Calculated properties

indium bismuth telluride In5Bi2Te [Cm], (100) face by r²SCAN+rVV10 => specific surface energy 0.46 J m-2
Sr2MgWO6 [I4/m], temperature: 300 by Boltzmann equation in PBEsol => average phonon thermal conductivity at 300 K from Boltzmann transport with the PBEsol functional 2.01 W/m·K, lowest directional κL at 300 K from the PBEsol phonon Boltzmann transport equation 1.91 W/m·K, PBEsol-BTE phonon thermal conductivity anisotropy factor (maximum/minimum) at T = 300 K 1.16, mean relative phonon linewidth at 300 K (BTE, PBEsol) 5.05 %, ratio of off-diagonal to total phonon thermal conductivity at 300 K in a PBEsol BTE calculation 22.84 %
Sb1 Sc1 Te3 [Pnma] by r²SCAN+D4 => calculated band gap Eg 0.88 eV
iron cobalt germanide Fe5Co4Ge [R-3m] by r²SCAN, with independent particles => imaginary part of the film's refractive index at 365 nm 3.03, film refractive index at 365 nm 2.44